Simulation summary

Within r2SCAN+rVV10, the band of the bend of OH bonded to Si (the higher in wavenumber of 2 such; 2 modes per cell) at the reacting site before the step O-H* + O-MoCl4* → (O)2MoCl3* + HCl (earlier: MoCl5 binds at O-H and loses Cl as HCl) on amorphous SiO2 with 4.1 OH per nm² (1.5 nm² cell) (remark: one small patch, and a learned potential made the glass) is found to have a contribution of the assigned motion to the band of 68 %.